PBE0 gives Mg3ZnS3Se in Pm a theoretical bandgap energy of 4.45 eV.